Calculated properties

CaSbO<sub>3</sub> [R3, no. 146]
functional: r²SCAN+SOC
valence spin splitting: 3 meV
conduction spin splitting: 0.00 meV
conduction spin splitting coefficient α: 0.07 eV Å

SrTl<sub>2</sub>F<sub>8</sub> [C2/m, no. 12]
functional: r²SCAN+SOC
valence spin splitting: 0.00 meV
valence spin splitting coefficient α: 0.00 eV Å
conduction spin splitting: 0.00 meV
conduction spin splitting coefficient α: 0.00 eV Å

silica [P-1, no. 2]
functional: r²SCAN+SOC
valence spin splitting: 0.00 meV
valence spin splitting coefficient α: 0.00 eV Å
conduction spin splitting: 0.00 meV
conduction spin splitting coefficient α: 0.00 eV Å

rubidium metatitanate [Cmcm, no. 63]
functional: r²SCAN+SOC
valence spin splitting: 0.00 meV
valence spin splitting coefficient α: 0.00 eV Å
conduction spin splitting: 0.00 meV
conduction spin splitting coefficient α: 0.00 eV Å

Ra<sub>2</sub>H<sub>2</sub>Po [I4/mmm, no. 139]
functional: r²SCAN+SOC
valence spin splitting: 0.00 meV
valence spin splitting coefficient α: 0.00 eV Å
conduction spin splitting: 0.00 meV
conduction spin splitting coefficient α: 0.00 eV Å

KMgAsI6 [P312]
functional: r²SCAN+SOC
valence spin splitting: 150 meV
conduction spin splitting: 79 meV

BaCaTe2 [I41/amd]
functional: r²SCAN+SOC
valence spin splitting: 0.00 meV
valence spin splitting coefficient α: 0.00 eV Å
conduction spin splitting: 0.00 meV
conduction spin splitting coefficient α: 0.00 eV Å

ScKGe<sub>2</sub>O<sub>6</sub> [C2/c, no. 15]
functional: r²SCAN+SOC
valence spin splitting: 0.00 meV
valence spin splitting coefficient α: 0.00 eV Å
conduction spin splitting: 0.00 meV
conduction spin splitting coefficient α: 0.00 eV Å

Ba2ScO3F [I4mm]
functional: r²SCAN+SOC
valence spin splitting: 0.00 meV
conduction spin splitting: 0.00 meV

NiCa<sub>4</sub>O<sub>6</sub> [R-3c, no. 167]
functional: r²SCAN+SOC
valence spin splitting: 0.00 meV
valence spin splitting coefficient α: 0.00 eV Å
conduction spin splitting: 0.00 meV
conduction spin splitting coefficient α: 0.00 eV Å

Cd<sub>2</sub>PbCs<sub>2</sub>Te<sub>4</sub> [C2/m, no. 12]
functional: r²SCAN+SOC
valence spin splitting: 0.00 meV
valence spin splitting coefficient α: 0.00 eV Å
conduction spin splitting: 0.00 meV
conduction spin splitting coefficient α: 0.00 eV Å

La3AuGeSe7 [P63]
functional: r²SCAN+SOC
valence spin splitting: 110 meV
valence spin splitting coefficient α: 0.69 eV Å
conduction spin splitting: 8 meV

zavaritskite (bismuth oxyfluoride)
functional: r²SCAN+SOC
valence spin splitting: 0.00 meV
valence spin splitting coefficient α: 0.00 eV Å
conduction spin splitting: 0.00 meV
conduction spin splitting coefficient α: 0.00 eV Å

Al<sub>2</sub>BeSiN<sub>4</sub> [I-42m, no. 121]
functional: r²SCAN+SOC
valence spin splitting: 0.00 meV
conduction spin splitting: 0.00 meV

PtF4 [P212121]
functional: r²SCAN+SOC
valence spin splitting: 57 meV
valence spin splitting coefficient α: 0.20 eV Å
conduction spin splitting: 9 meV
conduction spin splitting coefficient α: 0.09 eV Å

RhAl<sub>2</sub>La<sub>3</sub>O<sub>9</sub> [P-3m1, no. 164]
functional: r²SCAN+SOC
valence spin splitting: 0.00 meV
valence spin splitting coefficient α: 0.00 eV Å
conduction spin splitting: 0.00 meV
conduction spin splitting coefficient α: 0.00 eV Å

C<sub>14</sub>H<sub>10</sub>N<sub>2</sub>OS [Pc, no. 7]
functional: r²SCAN+SOC
valence spin splitting: 0.00 meV
conduction spin splitting: 0.00 meV

Ca<sub>3</sub>GeSe<sub>4</sub> [Pmm2, no. 25]
functional: r²SCAN+SOC
valence spin splitting: 73 meV
valence spin splitting coefficient α: 0.73 eV Å
conduction spin splitting: 72 meV
conduction spin splitting coefficient α: 0.75 eV Å

Sr2GeSe4 [P21]
functional: r²SCAN+SOC
valence spin splitting: 17 meV
valence spin splitting coefficient α: 0.24 eV Å
conduction spin splitting: 0.00 meV

Hf<sub>2</sub>NaK<sub>3</sub>Se<sub>6</sub> [C2/m, no. 12]
functional: r²SCAN+SOC
valence spin splitting: 0.00 meV
valence spin splitting coefficient α: 0.00 eV Å
conduction spin splitting: 0.00 meV
conduction spin splitting coefficient α: 0.00 eV Å

GeTaF7 [P21]
functional: r²SCAN+SOC
valence spin splitting: 16 meV
conduction spin splitting: 43 meV
conduction spin splitting coefficient α: 0.21 eV Å

NaBiF4 [P4/mmm]
functional: r²SCAN+SOC
valence spin splitting: 0.00 meV
valence spin splitting coefficient α: 0.00 eV Å
conduction spin splitting: 0.00 meV
conduction spin splitting coefficient α: 0.00 eV Å

Bi<sub>2</sub>SrRa<sub>3</sub>O<sub>9</sub> [P-3m1, no. 164]
functional: r²SCAN+SOC
valence spin splitting: 0.00 meV
valence spin splitting coefficient α: 0.00 eV Å
conduction spin splitting: 0.00 meV
conduction spin splitting coefficient α: 0.00 eV Å

BaPO3F [P21/c]
functional: r²SCAN+SOC
valence spin splitting: 0.00 meV
valence spin splitting coefficient α: 0.00 eV Å
conduction spin splitting: 0.00 meV
conduction spin splitting coefficient α: 0.00 eV Å